Simulation summary

GGA-PBEsol predicts that a Mn-for-Fe substitution in WFe4Zn in F-43m (site fraction 1/16) has an energy of substitution of -0.03 eV.